The band of the O-H stretch of weakly hydrogen-bonded OH bonded to Al (the lower in wavenumber of 2 such; 5 modes per cell) on OH/H2O-terminated AlN(0001) (3:1 ratio, all surface Al atoms capped) (in-plane cell area of 1.0 nm²) was studied in r2SCAN+rVV10 (remark: the slab has an unscreened polarization field; noisy force constants), where its Cartesian force constant between the bond's two atoms (along the bond) equals 47.1 eV/Å².